First-principles data

Sn3GeSe4 (space group Pmc21); HSEsol; ΔE_f: -0.39 eV atom⁻¹
trigonal Al₈C₆Zr₉ (space group #147); r2SCAN meta-GGA; ΔE_f: -0.62 eV atom⁻¹
rhombohedral BiFMg₁₆O₃₁Si₇ (space group #160); r2SCAN0; ΔE_f: -2.99 eV atom⁻¹
tetragonal HgPt (space group #123); r2SCAN-L; ΔE_f: 0.03 eV atom⁻¹
orthorhombic Ga₂Li₃O₆Tl (space group #36); r2SCAN+rVV10; ΔE_f: -1.91 eV atom⁻¹
TaW3 (space group C2/m); DFT (PBEsol); ΔE_f: -0.09 eV atom⁻¹
monoclinic Ge₁₅Nb₁₇V₁₆ (space group #8); r2SCAN meta-GGA; ΔE_f: -0.46 eV atom⁻¹
LiTa7O12 (space group P-31m); r2SCAN meta-GGA; ΔE_f: -2.59 eV atom⁻¹